First-principles data

Calculations on an unsupported (011) nanosheet comprising 5 cationic layers of orthorhombic Pbcn-HfO2 (Miller indices referred to a 4.9 × 5.7 × 5.2 Å cell, clean surface) with r²SCAN+rVV10 (remark: not checked against measurements; it may have no barrier to the lower form; only metastable) yield an effective coordination number in cation layer 1 (counted from the surface, mean of both faces) of 4.3, an effective coordination number in cation layer 2 (counted from the surface, mean of both faces) of 5.5 and an effective coordination number in cation layer 3 (counted from the surface, mean of both faces) of 5.8.